Calculated properties

orthorhombic Ga5Ir4P (Pna2_1, orthorhombic), (011) surface plane by PBEsol → surface energy σ 1.5 J/m2
TiNb2C3 (Immm), spin-orbit: if heavy by isotropic Eliashberg theory in r²SCAN → isotropic Migdal–Eliashberg critical temperature 7.4 K